When ScZrTaO6 (#163) is calculated with SevenNet-0 (machine-learned potential), the lowest optical phonon frequency at Γ (imaginary shown as negative) is 42.42 1/cm.
We ran MACE-MPA-0 (machine-learned potential) on Sr3Cu2O5 (#71) and found that its lowest optical phonon frequency at Γ (imaginary shown as negative) is 79.92 1/cm.
We ran PBEsol on CdZn3S3Se (Cm) and found that its lowest optical phonon frequency at Γ (imaginary shown as negative) is 49.56 1/cm, its average ε∞ is 6.403 and its mean long-wavelength refractive index is 2.530.
We ran PET-MAD-S 1.6 (machine-learned potential) on CdTa2Mo (#123) and found that its lowest optical phonon frequency at Γ (imaginary shown as negative) is 101.1 1/cm.
When CoNiAg (#156) is calculated with EAM (force field), the lowest optical phonon frequency at Γ (imaginary shown as negative) is 74.66 1/cm.
When K2NaAg3C6 (C2/m) is calculated with MACE-MPA-0 (machine-learned potential), the lowest optical phonon frequency at Γ (imaginary shown as negative) is 58.72 1/cm.
We ran PET-OMat-S (machine-learned potential) on Pt5Ni2Si2Ge2 (#156) and found that its lowest optical phonon frequency at Γ (imaginary shown as negative) is 26.74 1/cm.
When Hf2PdNi3Al2 (#156) is calculated with MACE-MPA-0 (machine-learned potential), the lowest optical phonon frequency at Γ (imaginary shown as negative) is 82.08 1/cm.
We ran PET-OMat-S (machine-learned potential) on CoVRhSe4 (Cm) and found that its lowest optical phonon frequency at Γ (imaginary shown as negative) is 97.36 1/cm.
We ran PET-OMat-S (machine-learned potential) on Ti8Ir (#139) and found that its lowest optical phonon frequency at Γ (imaginary shown as negative) is -95.66 1/cm.
When C18H10F3NO6S4 (#2) (P = 1 GPa) is calculated with HSE06+D3(BJ) (remark: doubtful: the cell isn't fully relaxed), the lowest optical phonon frequency at Γ (imaginary shown as negative) is 26.90 1/cm.
When Sb2S2Te (#139) is calculated with PET-OMAD-S (machine-learned potential), the lowest optical phonon frequency at Γ (imaginary shown as negative) is -70.31 1/cm.